Simulation summary

Calculations on a (0 1 0)-oriented surface of scotlandite (lead sulphite) (8.0 Å thick film) with HSE06@PBE yield an EA of 3.08 eV.

Calculations on the (11-20) lanthanum lutetium oxide surface (space group P3m1) (5.6 Å thick film) with revPBE yield an EA of 0.56 eV.

With LDA, we obtain for a two-dimensional (2D) nanosheet of In₃GaSe₄ (space group Cm) (1 monolayer) (remark: doubtful) an EA of 4.45 eV.

With r²SCAN, we obtain for the (1 0 0) In₂BSb₃ surface (space group Imm2) (8.4 Å thick film) an EA of 4.28 eV.

Calculations on the (11-20) wurtzite carborundum surface (7.7-Å-thick slab passivated with hydrogen) with WC yield an EA of 2.18 eV.

With HSE, we obtain for the (110) surface of zinc-blende HgSe (space group F-43m) (20.0 Å film) an EA of 5.30 eV.

With optB86b-vdW, we obtain for the (0001) yttrium sesquioxide surface (space group R-3c) (5.1 Å thick film) an EA of 1.79 eV. In the lab, Y2O3 (Ia-3) shows an electron affinity of 1.84 eV.

Calculations on the (0 1 0) gallium orthoniobate surface (space group Cmmm) (10.0 Å thick film) with GGA-PBEsol yield an EA of 5.58 eV.

Calculations on the (010) surface of MgZn2O3 (space group Imm2) (19.4 Å film) with GGA-PBE yield an EA of 4.74 eV.

With PW91, we obtain for the (0 1 0) ditantalum pentoxide surface (space group Cmmm) (6.5 Å thick film) an EA of 3.69 eV. When Ta2O5 (phase not stated) is measured, the electron affinity is 3.3 eV.

With optB86b-vdW, we obtain for the (0 0 1) tetragonal barium dioxide surface (13.5 Å thick film) an EA of 2.16 eV.

With HSE, we obtain for a two-dimensional (2D) nanosheet of ZrSSe an EA of 4.94 eV.

With GGA-PBE, we obtain for the (0 1 0) Pb₂TiSnO₆ surface (space group Amm2) (12.0 Å thick film) an EA of 3.25 eV.

Calculations on the (11-20) In₂GaAlO₆ surface (space group R-3) (10.5 Å thick film) with GGA-PBE yield an EA of 5.22 eV.

Calculations on the (1 0 0) Ga₂AlSb₃ surface (space group Imm2) (6.5 Å thick film) with optB88-vdW yield an EA of 4.56 eV.

Calculations on a sheet of HfZrS2Se2 with HSEsol yield an EA of 5.18 eV.

Calculations on a two-dimensional (2D) nanosheet of AuAlSe₂ (space group Pmn2₁) (1 monolayer) with PBE+D3 (remark: doubtful) yield an EA of 4.46 eV.

With GGA-PBE, we obtain for the (1 1 0) BeSnP₂ surface (space group I-42d) (3.8 Å thick film) an EA of 4.25 eV.

Calculations on the (11-20) Pb₂SnSe₃ surface (space group P-3m1) (4.3 Å thick film) with LDA yield an EA of 3.71 eV.

With HSE06@PBE, we obtain for the (010) surface of B4N3P (space group Cm) (5.4 Å film) an EA of 2.58 eV.

Calculations on the (010) surface of GeSiN2O (space group Cm) (6.0 Å film) with HSEsol yield an EA of 4.23 eV.

Calculations on a two-dimensional (2D) nanosheet of Hf₂TiS₆ (space group C2/m) (2-layer) with PBE+D3(BJ) yield an EA of 5.62 eV.

Calculations on a (11-20) surface slab of cadmium silicon diarsenide (~8 Å thick, indexed on the ordered crystal's axes) with PW91 yield an EA of 4.47 eV.

Calculations on the (010) surface of marcasite-type FeSe2 (space group Pnnm) (14.5 Å film) with GGA-PBEsol (remark: doubtful) yield an EA of 4.95 eV.

Calculations on a two-dimensional (2D) nanosheet of Sb₂SeTe₂ (space group Pm) (2-layer) with PBE+D3(BJ) (remark: doubtful) yield an EA of 4.60 eV.

Calculations on a two-dimensional (2D) nanosheet of SnHfO₃ (space group R-3) (2-layer) with LDA yield an EA of 2.76 eV.

With PBE+D3(BJ), we obtain for the (10-10) surface of wurtzite ZnTe (space group P63mc) (7.4 Å film) an EA of 3.34 eV. Measurements on ZnTe (cubic, F-43m) find an electron affinity of 3.53 eV (298 K).

With optB88-vdW, we obtain for a neutral sulfur vacancy defect (Vac_S) (next to 2 Bi and 4 Sb) in a sheet of BiSbSTe₂ (20-atom supercell) an EA of 4.11 eV.

Calculations on a two-dimensional (2D) nanosheet of Mo₂Te₃S (space group Cm) (3-layer) with HSE06@PBE (remark: doubtful) yield an EA of 3.34 eV.

Calculations on a sheet of MgSn3O4 (space group I4mm) (2 layers) with vdW-DF-C09 (remark: doubtful) yield an EA of 3.32 eV.

With r²SCAN, we obtain for a two-dimensional (2D) nanosheet of hafnium zirconate an EA of 3.15 eV.

With HSEsol, we obtain for the (1 0 0) Ga₃As₂Sb surface (space group I-4m2) (10.3 Å thick film) an EA of 3.95 eV.